Computed values

Compound; System; Method; Remark; Binding energy (La_Zr⁺¹ + La_Zr⁺¹ -> (La_Zr–La_Zr)⁺², energy released on pairing) [eV]
m-zirconium dioxide; complex of a La dopant on a Zr site and a La dopant on a Zr site; HSE06; "the host may rearrange around La_Zr–La_Zr(+2); the host may rearrange around La_Zr(+1)"; 0.74